{"compound": "ZrRb2Cl2I4", "space_group": "C2/m", "system": "Nb_Zr center, substitution level 1/4", "method": "r2SCAN+D3(BJ)", "remark": "doubtful: it includes the strain energy of another functional's geometry", "energy of substitution [eV]": 2.82}
{"compound": "In2Ba4O", "space_group": "I41/amd", "system": "Si_In center, substitution level 1/8", "method": "hybrid DFT (HSE06)", "energy of substitution [eV]": 0.68}
{"compound": "HfCoSi", "space_group": "Pnma", "system": "Sc substituting for Hf, 1 in 8", "method": "DFT (r2SCAN)", "energy of substitution [eV]": 0.11}
{"compound": "FeSi2", "space_group": "P4/mmm", "system": "Ca substituting for Fe, 1 in 8", "method": "DFT (r2SCAN)", "remark": "doubtful", "energy of substitution [eV]": 5.10}
{"compound": "AlB2 (aluminum diboride)", "space_group": "P6/mmm", "system": "P_B center, substitution level 1/48", "method": "DFT (r2SCAN)", "remark": "doubtful", "energy of substitution [eV]": 2.97}
{"compound": "Cr3Ge", "space_group": "Pm-3n", "system": "Si_Ge center, substitution level 1/8", "method": "hybrid DFT (HSE06)", "remark": "doubtful: it includes the strain energy of another functional's geometry", "energy of substitution [eV]": -0.98}
{"compound": "AlGaCo2Ir2Ti2", "space_group": "P-4m2", "system": "Nb_Ti center (site 1 of 2), substitution level 1/8", "method": "DFT (r2SCAN)", "energy of substitution [eV]": 0.99}
{"compound": "IrZrP", "space_group": "Pnma", "system": "Te_P center, substitution level 1/8", "method": "MACE-MPA-0 (machine-learned potential)", "energy of substitution [eV]": 2.50}
{"compound": "In5Ti2", "space_group": "P4/mbm", "system": "Ag_Ti center, substitution level 1/8", "method": "GAM", "remark": "doubtful: it includes the strain energy of another functional's geometry", "energy of substitution [eV]": 1.10}
{"compound": "Nb2AsP", "space_group": "C2", "system": "Ta substituting for Nb (site 5 of 5), 1 in 16", "method": "DFT (PBEsol)", "energy of substitution [eV]": 0.20}
{"compound": "ZnSnSb2 (zinc tin antimonide)", "space_group": "I-42d", "system": "Cr_Sn center, substitution level 1/8", "method": "DFT (PBEsol)", "remark": "doubtful", "energy of substitution [eV]": 1.83}
{"compound": "HgCr2Se4 (mercury chromium selenide)", "space_group": "I41/amd", "system": "Ag_Hg center, substitution level 1/4", "method": "DFT (r2SCAN)", "energy of substitution [eV]": 0.34}